Computed values

HfSi2O6 (C2/c); r²SCAN; ΔE$_{f}$: -3.27 eV/atom
POClF2 (Pnma); HSE06+D3; atomic volume: 18.3 A^3/atom
SnIrO4 (Cmmm); r²SCAN; ΔE$_{f}$: -1.31 eV/atom
perovskite KMgF3 (Pm-3m); r²SCAN; G: 51 GPa; E: 127 GPa [experimental value: shear modulus = 48.75 GPa (perovskite, single crystal, 293 K, Hill average of single-crystal constants, ultrasonic pulse)]
CaCu3Ge4O12 (Im-3); r2SCAN+U; calculated density: 6.30 g/cm^3; energy relative to the most stable decomposition products: 29 meV per atom
Zr$_{2}$Fe$_{3}$Si (P6$_{3}$/mmc); r²SCAN; magnetic moment per atom: 0.74 μ_B/atom
anti-Ruddlesden–Popper Ca$_{4}$Bi$_{2}$O; HSE; calculated minimum direct band gap: 1.76 eV
Ba$_{2}$OI$_{2}$ (Ibam); r²SCAN; ΔE$_{f}$: -2.49 eV/atom